Computed values

Crystal	Space group	Functional	Result
hexagonal Eu4Mg3H14	P-62m	r2SCAN meta-GGA	electrons per atom (filled shells, Eu 5d) 1.5; band centre from the valence band top (filled shells, Eu 5d) -4.29 eV; electrons per atom (filled shells, Eu 4f) 6.9; band centre from the valence band top (filled shells, Eu 4f) -0.16 eV; electrons per atom (filled shells, H 1s) 1.3; band centre from the valence band top (filled shells, H 1s) -4.55 eV
triclinic Pd8BiSe2	P-1	r2SCAN meta-GGA	electrons per atom (filled shells, Pd 4d) 9.3; band centre from the Fermi level (filled shells, Pd 4d) -2.72 eV; electrons per atom (filled shells, Bi 6s) 1.8; band centre from the Fermi level (filled shells, Bi 6s) -11.26 eV; electrons per atom (filled shells, Bi 6p) 3.0; band centre from the Fermi level (filled shells, Bi 6p) -4.00 eV
tetragonal TiPd5Sn	P4/mmm	r2SCAN meta-GGA	electrons per atom (filled shells, Sn 5p) 2.7; band centre from the Fermi level (filled shells, Sn 5p) -3.63 eV
monoclinic Ba3Si3ON5Cl	Cc	r2SCAN meta-GGA	electrons per atom (filled shells, Ba 5p) 5.9; band centre from the valence band top (filled shells, Ba 5p) -12.60 eV; electrons per atom (filled shells, Si 3p) 1.1; band centre from the valence band top (filled shells, Si 3p) -5.05 eV; electrons per atom (filled shells, O 2p) 5.2; band centre from the valence band top (filled shells, O 2p) -5.22 eV
rhombohedral LaIr3Si7	R-3c	r2SCAN meta-GGA	electrons per atom (filled shells, Si 3p) 2.6; band centre from the valence band top (filled shells, Si 3p) -4.97 eV
trigonal AcCr(PO4)2	P-3	r2SCAN+U	electrons per atom (filled shells, Cr 3d) 4.0; band centre from the valence band top (filled shells, Cr 3d) -2.14 eV; electrons per atom (filled shells, Ac 6d) 1.0; band centre from the valence band top (filled shells, Ac 6d) -3.62 eV; electrons per atom (filled shells, Ac 5f) 0.4; band centre from the valence band top (filled shells, Ac 5f) -3.16 eV
hexagonal lead monotelluride (PbTe)	P63/mmc	r2SCAN+rVV10	electrons per atom (filled shells, Pb 6s) 1.9; band centre from the valence band top (filled shells, Pb 6s) -7.77 eV; electrons per atom (filled shells, Pb 6p) 1.8; electrons per atom (filled shells, Te 5s) 1.8; band centre from the valence band top (filled shells, Te 5s) -10.77 eV; electrons per atom (filled shells, Te 5p) 4.4
hexagonal Y3FeGa3Ge2	P-62m	r2SCAN meta-GGA	electrons per atom (filled shells, Y 4d) 2.1; band centre from the Fermi level (filled shells, Y 4d) -2.56 eV; electrons per atom (filled shells, Fe 3d) 6.8; band centre from the Fermi level (filled shells, Fe 3d) -1.91 eV; electrons per atom (filled shells, Ga 4s) 1.1; band centre from the Fermi level (filled shells, Ga 4s) -6.64 eV
monoclinic TiCrB	C2/m	r2SCAN meta-GGA	electrons per atom (filled shells, Ti 3d) 2.8; band centre from the Fermi level (filled shells, Ti 3d) -1.69 eV; electrons per atom (filled shells, Cr 3d) 5.1; band centre from the Fermi level (filled shells, Cr 3d) -1.81 eV; electrons per atom (filled shells, B 2p) 2.7; band centre from the Fermi level (filled shells, B 2p) -3.26 eV
monoclinic Bi2NiHfO6	P21/c	r2SCAN+U	electrons per atom (filled shells, Hf 5d) 1.7; band centre from the valence band top (filled shells, Hf 5d) -3.83 eV; electrons per atom (filled shells, O 2p) 5.0; band centre from the valence band top (filled shells, O 2p) -2.80 eV
C28H16Br4N4	P-1	r2SCAN+rVV10	electrons per atom (filled shells, Br 4p) 4.9; band centre from the valence band top (filled shells, Br 4p) -2.86 eV
monoclinic stannic pyrophosphate (SnP2O7)	P21/c	r2SCAN meta-GGA	electrons per atom (filled shells, O 2p) 5.0; band centre from the valence band top (filled shells, O 2p) -2.62 eV
tetragonal Pd5PtAg4	P4/mmm	r2SCAN meta-GGA	electrons per atom (filled shells, Pd 4d) 9.4; band centre from the Fermi level (filled shells, Pd 4d) -2.18 eV; electrons per atom (filled shells, Pt 5d) 9.0; band centre from the Fermi level (filled shells, Pt 5d) -3.05 eV; electrons per atom (filled shells, Ag 4d) 9.8; band centre from the Fermi level (filled shells, Ag 4d) -4.32 eV
monoclinic Rb2ScPu3O12	C2/m	r2SCAN+U	electrons per atom (filled shells, Rb 4p) 6.0; band centre from the valence band top (filled shells, Rb 4p) -9.90 eV; electrons per atom (filled shells, Sc 3d) 1.1; band centre from the valence band top (filled shells, Sc 3d) -3.39 eV; electrons per atom (filled shells, Pu 6d) 1.6; band centre from the valence band top (filled shells, Pu 6d) -3.68 eV
La2Ir4Sn3Ge	P-4m2	r2SCAN meta-GGA	electrons per atom (filled shells, Ge 4p) 2.7; band centre from the Fermi level (filled shells, Ge 4p) -3.43 eV
Rb2B4O7	P-1	r2SCAN meta-GGA	electrons per atom (filled shells, Rb 4p) 6.0; band centre from the valence band top (filled shells, Rb 4p) -8.87 eV; electrons per atom (filled shells, B 2p) 1.1; band centre from the valence band top (filled shells, B 2p) -5.12 eV; electrons per atom (filled shells, O 2p) 5.0; band centre from the valence band top (filled shells, O 2p) -2.94 eV
BaCo2Sn8	Cccm	r2SCAN meta-GGA	electrons per atom (filled shells, Sn 5p) 2.6; band centre from the Fermi level (filled shells, Sn 5p) -3.15 eV
rhombohedral NpIBrF	R3m	r2SCAN+rVV10	electrons per atom (filled shells, Br 4p) 5.3; band centre from the valence band top (filled shells, Br 4p) -3.28 eV; electrons per atom (filled shells, F 2p) 5.4; band centre from the valence band top (filled shells, F 2p) -6.40 eV
BaZnFe6O11	R-3m	r2SCAN+U	electrons per atom (filled shells, O 2p) 5.2; band centre from the valence band top (filled shells, O 2p) -3.10 eV
MnNi5Ge	P4/mmm	r2SCAN meta-GGA	electrons per atom (filled shells, Mn 3d) 5.7; band centre from the Fermi level (filled shells, Mn 3d) -2.62 eV; electrons per atom (filled shells, Ni 3d) 8.9; band centre from the Fermi level (filled shells, Ni 3d) -1.93 eV; electrons per atom (filled shells, Ge 4s) 1.5; band centre from the Fermi level (filled shells, Ge 4s) -9.55 eV
hexagonal Zr4InC2Bi	P-6m2	r2SCAN meta-GGA	electrons per atom (filled shells, Zr 4d) 2.9; band centre from the Fermi level (filled shells, Zr 4d) -2.69 eV; electrons per atom (filled shells, In 5s) 1.2; band centre from the Fermi level (filled shells, In 5s) -5.26 eV; electrons per atom (filled shells, In 5p) 2.2; band centre from the Fermi level (filled shells, In 5p) -2.21 eV
orthorhombic Rh4PtB2	Ima2	r2SCAN meta-GGA	electrons per atom (filled shells, Rh 4d) 8.2; band centre from the Fermi level (filled shells, Rh 4d) -2.89 eV; electrons per atom (filled shells, Pt 5d) 8.9; band centre from the Fermi level (filled shells, Pt 5d) -3.51 eV; electrons per atom (filled shells, B 2p) 2.3; band centre from the Fermi level (filled shells, B 2p) -5.04 eV
orthorhombic CaMnO(AsO4)	P212121	r2SCAN+U	electrons per atom (filled shells, O 2p) 5.1; band centre from the valence band top (filled shells, O 2p) -3.53 eV
Ag5Ga3	Immm	r2SCAN meta-GGA	electrons per atom (filled shells, Ag 4d) 9.8; band centre from the Fermi level (filled shells, Ag 4d) -5.27 eV; electrons per atom (filled shells, Ga 4s) 1.4; band centre from the Fermi level (filled shells, Ga 4s) -6.18 eV; electrons per atom (filled shells, Ga 4p) 2.4; band centre from the Fermi level (filled shells, Ga 4p) -3.71 eV